{"formula": "Na5CuO2Te", "sg": "P4/mmm", "case": "Sb(Te), 1 out of 4", "xc": "DFT (PBEsol)", "remark": "doubtful", "net spin moment of the cell [μB]": 0.333, "largest spin moment on one atom [μB]": 0.162}